First-principles data

- c-Si, complex formed by substitutional Au and substitutional Sb, charge 0, spin 1, about C3v symmetry, nucleus: Sb with 3 Si at 2.52 to 2.53 Å and 1 Au at 2.62 Å, part of the defect, 2.62 Å from the atom with the most spin: HSE06 hybrid DFT (remark: the ground state is unsure) electric quadrupole coupling eQV_zz/h of the antimony-121 nucleus 280 MHz, asymmetry parameter of the electric-field-gradient (EFG) tensor 0.00, Voronoi spin population of the atom 0.011 electrons, N<sub>s</sub>↑ − N<sub>s</sub>↓ in the atom's PAW sphere -0.004 electrons, net p-electron spin within the atom's projector augmented-wave sphere -0.006 electrons, d contribution to the site's PAW-sphere spin magnetisation 0.009 electrons
- monoclinic HfO<sub>2</sub> (No. 14), complex formed by Mg on the Hf site and Ti on the Hf site, overall spin moment 0 μB when the defect charge is 0, 1 μB when it is -1, metastable arrangement when it is 0: DD-r2SCAN (remark: may be a broken-symmetry spin state; one charge is never the lowest (negative U)) (0/-) acceptor level above the valence band 1.08 eV, (0/-) acceptor level below the conduction band 5.50 eV
- H interstitial in amorphous In-Ga-O (In:Ga = 2:1), 180-atom supercell, sample 5, E<sub>F</sub> at the CBM, referenced to ½H<sub>2</sub>: HSE06 hybrid DFT (remark: a learned potential made the glass; the activation energy is too high, to judge by measurements) formation plus migration energy for long-range diffusion, from the lowest-energy site, charge state +1 -0.03 eV
- reaction Ti(N(CH3)2)3(NH2)(Cp)* → Ti(N(CH3)2)3(Cp)* + NH2* on N/Ti-terminated TiN(100): harmonic transition-state theory on r2SCAN+rVV10//rev-vdW-DF2 (remark: the same calculation in rev-vdW-DF2 missed its lab check on barriers) log10 of the reverse rate coefficient in s⁻¹ per surface site at 300 °C, for unit coverages of the reacting species 7.7
- aqueous cleavage of the Si-O bond of Si(OH)3-OCH3 (a cluster model of deposited SiO2) by water (helped by H3PO4), 3 added explicit waters, c(etchant) = 1 mol/L, along the associative path: r2SCAN-D4/SMD//B3LYP-D4 (remark: this method missed its lab check; the change with temperature is unreliable) lg(k/s⁻¹) per bond from Eyring theory at 80 °C and c(etchant) = 1 mol/L 2.6, lg(k/s⁻¹) per bond from Eyring theory at 160 °C and c(etchant) = 1 mol/L 2.4
- gaseous Sc(OEt)3, name: triethoxoscandium: binary-encounter-Bethe (BEB) theory on G0W0 levels//ωB97X-D3(BJ) (remark: not checked against measurements) 70 eV total electron ionisation (EI) cross-section 27.3 Å², 100 eV total electron ionisation (EI) cross-section 27.0 Å², 200 eV total electron ionisation (EI) cross-section 21.8 Å², 500 eV total electron ionisation (EI) cross-section 13.0 Å², 1000 eV total electron ionisation (EI) cross-section 7.95 Å²
- TiN(001)/amorphous HfO<sub>2</sub>/TiN(001), Hf atom (bonded to 6 O at 1.95 to 2.50 Å and 1 N at 2.31 Å; bonded to the added O; 2.4 Å into the amorphous HfO2 from the electrode's outer plane) at interstitial O (1.9 Å into the amorphous HfO2 from the electrode's outer plane) in a stack: LAK ΔSCF on r2SCAN geometries (remark: atoms' shifts narrowly missed their lab check; one small model of the interface; the stack has a lower, rebuilt form; includes a wider rearrangement of the stack; atoms move off their sites; a final state screened by an electron from the metal, up to 1 eV under the poorly screened one; the oxide's binding energies are probably too high) Fermi-referenced Hf 4f binding energy of the solid minus the vacuum-referenced value for HfF<sub>4</sub> gas -8.15 eV
- h-BN, complex formed by B on the N site and N on the B site, at the measured lattice, charge -1, spin 1/2, about C1 symmetry, nucleus: B with 2 N at 1.38 to 1.47 Å and 1 B at 1.60 Å, 1.6 Å from the atom with the most spin: PBEsol on HSE06 geometries (remark: this charge is never the stable one) ¹¹B isotropic HFCC -3.30 MHz, ¹¹B anisotropic hyperfine constant b (A∥ = a + 2b) 14.0 MHz, boron-11 quadrupole coupling constant (QCC) 2.70 MHz, Voronoi spin population of the atom 0.216 electrons
- WS<sub>2</sub> monolayer, one impact of a neutral 15 eV Ar atom, impacting along the normal, in-plane distances 0.49 Å from the uppermost S and 1.42 Å from W 1.6 Å below the top, at 0 K: r2SCAN molecular dynamics (remark: one trajectory, not a mean) final KE of the retained atoms (t = 604 fs) 2.97 eV, potential energy change at the end of the simulation (604 fs) 4.44 eV, final energy loss to the surrounding solid through damping after 604 fs 1.82 eV
- gas-phase ligand-exchange reaction Al(CH<sub>3</sub>)<sub>2</sub>Cl + SiF<sub>4</sub> → Al(CH<sub>3</sub>)ClF + SiF<sub>3</sub>CH<sub>3</sub>: transition-state theory with Eckart tunneling on r2SCAN-D4//ωB97X-D3(BJ) (remark: not checked against measurements) log₁₀ of the second-order rate constant (cm³ molecule⁻¹ s⁻¹) in the infinite-pressure limit at 100 °C -19.9, log₁₀ of the second-order rate constant (cm³ molecule⁻¹ s⁻¹) in the infinite-pressure limit at 200 °C -18.8, log₁₀ of the second-order rate constant (cm³ molecule⁻¹ s⁻¹) in the infinite-pressure limit at 300 °C -18.1, log₁₀ of the second-order rate constant (cm³ molecule⁻¹ s⁻¹) in the infinite-pressure limit at 400 °C -17.6
- O dangling bond (backed by one Si) near the interface of SiO2 on the polar faces of 4H-SiC, 3.3 Å into the amorphous SiO2 from interface 1, the Si face, (0001), of 4H-SiC against SiO2, total charge +1, reaction: among the atoms of O-H + H on an anion, a step that breaks Si-C, O-H and O-H and forms C-H and O-H: HISS (remark: one path at one site in one model; a more direct path may be much lower; an end point may not be fully relaxed; more than one step, with one saddle converged; the same calculation in HSE06 missed its lab check) E<sub>TS</sub> − E<sub>IS</sub> 1.58 eV, E<sub>TS</sub> − E<sub>FS</sub> 2.63 eV
- amorphous In-Ga-Zn oxide (In:Ga:Zn = 5:1:6), O atom (bonded to 2 In and 2 Zn; 3.16 Å from the defect) at an O vacancy (charge +2; the missing O was bonded to 2 In and 2 Zn; nearest metals Zn at 2.1 Å, In at 2.2 Å, In at 2.6 Å, Zn at 2.8 Å and Zn at 3.1 Å): LAK on r2SCAN geometries (remark: such values missed their lab check; a learned potential made the glass) C_Q (e²qQ/h) of ¹⁷O -3.45 MHz
- low-density a-InGaZnO<sub>4</sub> model with ρ = 5.24 g·cm⁻³, Zn atom (bonded to 4 O and 1 H; to 4 O without the defect; 1.77 Å from the defect) at an O vacancy with one H 2.6 Å away (charge -1; as H on metal; the missing O was bonded to 2 In and 2 Zn; the metals nearest to the vacant site are In at 1.6 Å, In at 2.0 Å, Zn at 2.2 Å, Zn at 2.3 Å and Ga at 3.4 Å): r2SCAN meta-GGA (remark: such values missed their lab check; a learned potential made the glass; metals trap two of the electrons, and in HSE06 such forms are almost never as stable as charge +1) zinc-67 quadrupolar coupling C_Q 31.1 MHz, EFG tensor asymmetry 0.87
- zinc-blende GaAs, Ta on the Ga site, μ<sub>tot</sub>(q = +1) = 1 μB, μ<sub>tot</sub>(q = 0) = 2 μB: r2SCAN meta-GGA (remark: from an extrapolated curve; such barriers missed their lab check, and real ones can be far lower) classical hole trapping barrier from configuration-coordinate potential energy curves, defect charge 0 before capture 0.25 eV
- ZrSiO4 (I41/amd), P on Si's site, charge 0, spin 1/2, about Cs symmetry, nucleus: O with 1 Si at 1.61 Å and 2 Zr at 2.19 to 2.21 Å, 2.21 Å from the atom with the most spin, mean of 2 alike: DD-PBE0 on HSE06 geometries (remark: this charge is never the stable one; the sign means little, as η is near 1) ¹⁷O quadrupolar coupling constant C<sub>Q</sub> -2.72 MHz
- 4H-SiC, complex formed by Cl on the C site and F at an interstitial site, 4H polytype, charge -1, spin 1/2, on the hexagonal site of C, about C1 symmetry, nucleus: Cl with 3 Si at 2.03 to 2.53 Å and 1 F at 2.20 Å, part of the defect, 2.53 Å from the atom with the most spin: HSE06 hybrid DFT Voronoi spin population of the atom 0.024 electrons, N<sub>s</sub>↑ − N<sub>s</sub>↓ in the atom's PAW sphere 0.002 electrons, net p-electron spin within the atom's projector augmented-wave sphere 0.008 electrons, d contribution to the site's PAW-sphere spin magnetisation 0.005 electrons